{"compound": "Ca3 Ga2 O6", "space_group": "R-3c", "method": "r2SCAN", "formation energy [eV per atom]": -2.5}
{"compound": "Au5 In1", "space_group": "P2/m", "method": "PBEsol", "formation energy [eV per atom]": -0.1}
{"compound": "Ag2 Co1 Ni1", "space_group": "P-6m2", "method": "r2SCAN", "remark": "doubtful: two programs disagree under PBEsol", "formation energy [eV per atom]": 0.4}
{"compound": "In2SnGeSe4", "space_group": "P2/m", "method": "PET-OMat-S (machine-learned potential)", "formation energy [eV per atom]": -0.4}
{"compound": "Ag1 La1 Zn2", "space_group": "Fm-3m", "method": "RPA@r2SCAN", "formation energy [eV per atom]": -0.3}
{"compound": "Ba1 Pb2 Te4 Tl2", "space_group": "C2/m", "method": "PBEsol", "formation energy [eV per atom]": -0.5}
{"compound": "C3H9ClSi", "space_group": "P21/m", "method": "r2SCAN+D3(BJ)", "formation energy [eV per atom]": -0.4}
{"compound": "Ge4 La2 Li1 Ni1", "space_group": "Amm2", "method": "r2SCAN", "formation energy [eV per atom]": -0.8}
{"compound": "Cu2 Ga1 Mn1", "space_group": "Fm-3m", "system": "relaxed from I4/mmm", "method": "MACE-MPA-0 (machine-learned potential)", "formation energy [eV per atom]": -0.1}
{"compound": "Al2 Hf1 N5 Ti2", "space_group": "R-3m", "method": "LDA", "remark": "doubtful: it includes the strain energy of another functional's geometry", "formation energy [eV per atom]": -1.8}
{"compound": "Ru8 Sn1", "space_group": "I4/mmm", "method": "PBEsol", "formation energy [eV per atom]": 0.1}
{"compound": "PdPt2Sb2", "space_group": "R-3m", "method": "r2SCAN", "formation energy [eV per atom]": -0.4}
{"compound": "Ge1 Pb4 Te5", "space_group": "R-3m", "method": "optB88-vdW", "remark": "doubtful: it includes the strain energy of another functional's geometry", "formation energy [eV per atom]": -0.4}
{"compound": "CaFeAgSi2", "space_group": "I-4m2", "method": "PBEsol", "remark": "not the ground state", "formation energy [eV per atom]": -0.3}
{"compound": "Al4 As1 Ga2 Sb5", "space_group": "Cm", "method": "r2SCAN+D3(BJ)", "remark": "doubtful: it includes the strain energy of another functional's geometry", "formation energy [eV per atom]": -0.2}
{"compound": "SrIn2O4", "space_group": "C2/m", "method": "rev-vdW-DF2", "remark": "doubtful: it relaxed to a cell whose proportions differ from the given one's by over 8%", "formation energy [eV per atom]": -2.0}
{"compound": "Sc8FeCu2", "space_group": "C2/m", "method": "BEEF-vdW", "remark": "doubtful: it includes the strain energy of another functional's geometry", "formation energy [eV per atom]": -0.1}
{"compound": "Bi1 Sn1 Te3", "space_group": "P21/m", "method": "rev-vdW-DF2", "formation energy [eV per atom]": -0.2}
{"compound": "LaAu2Cd2", "space_group": "I4/mmm", "method": "r2SCAN", "formation energy [eV per atom]": -0.6}
{"compound": "Co1 Sb2 W1", "space_group": "P63/mmc", "method": "HSE06", "formation energy [eV per atom]": 0.3}
{"compound": "Pb5 S2 Se3 Sn1 Te1", "space_group": "Cm", "method": "r2SCAN", "remark": "doubtful: it includes the strain energy of another functional's geometry", "formation energy [eV per atom]": -0.6}
{"compound": "hafnium germanate", "space_group": "C2/m", "method": "SCAN", "remark": "doubtful: it includes the strain energy of another functional's geometry", "formation energy [eV per atom]": -2.8}
{"compound": "Y2ZrIr3", "space_group": "P4/mmm", "method": "HSE06", "remark": "doubtful: it includes the strain energy of another functional's geometry", "formation energy [eV per atom]": -1.0}
{"compound": "NpRh2Ge2", "space_group": "I4/mmm", "method": "PBEsol", "formation energy [eV per atom]": -0.5}
{"compound": "Ba2SnGeO6", "space_group": "P4/mmm", "method": "r2SCAN", "formation energy [eV per atom]": -2.4}
{"compound": "As2 Cs1 Mg4 Sb1", "space_group": "P4/mmm", "method": "r2SCAN", "formation energy [eV per atom]": -0.7}
{"compound": "Cu2 Li1 S3 Se1 Ta1", "space_group": "Ima2", "method": "r2SCAN", "formation energy [eV per atom]": -0.9}
{"compound": "BaCu2TiS4", "space_group": "I222", "method": "AM05", "remark": "doubtful: it includes the strain energy of another functional's geometry", "formation energy [eV per atom]": -1.1}
{"compound": "Hf2 Mg1 N1", "space_group": "R-3m", "system": "relaxed from C2/m", "method": "MACE-MPA-0 (machine-learned potential)", "formation energy [eV per atom]": -0.9}
{"compound": "TaHf2SSe5", "space_group": "Cm", "method": "rev-vdW-DF2", "formation energy [eV per atom]": -1.2}
{"compound": "Cd6 O1 Te5", "space_group": "P3m1", "method": "r2SCAN", "formation energy [eV per atom]": -0.5}
{"compound": "VSn4S10", "space_group": "P-3m1", "method": "r2SCAN+D3(BJ)", "formation energy [eV per atom]": -0.7}